Simulation summary

crystal; space group; theory; remark; formation energy referenced to the Cm phases of In4AlP2As3 and Ga4AlP2As3 [meV/atom]
In3GaAlP2As3; Cm, no. 8; DFT-LDA; doubtful: it includes the strain energy of another functional's geometry; 5.592
In2Ga2AlP2As3; Cm, no. 8; PBE0; doubtful: it includes the strain energy of another functional's geometry; 12.16